| Formula | Space group | System | Theory | Result |
|---|---|---|---|---|
| Ca$_{2}$Zn$_{3}$ | Immm, no. 71 | - | optB88-vdW | formation enthalpy -0.34 eV/atom |
| InN$_{6}$Sc$_{3}$Y$_{2}$ | C2, no. 5 | carbon-on-nitrogen substitution (site 1 of 3), 1 out of 18 | r2SCAN+D3(BJ) | theoretical maximum gap around the Fermi energy 0.804 eV; theoretical energy gap between occupied and unoccupied states 0.000 eV |
| CaI$_{6}$Th | R$\bar{3}$, no. 148 | neutral calcium interstitial, 32-atom simulation cell | DFT-PBEsol | total magnetization of the cell 2 μ_B; maximum site-projected spin moment 0.243 μ_B |
| AlInSe$_{2}$ | I4/mcm, no. 140 | phosphorus-on-selenium substitution, 1 out of 16 | DFT-r2SCAN | density of states N(E) averaged over approximately E$_{F}$ ± 0.4 eV 0.201 states/eV per atom |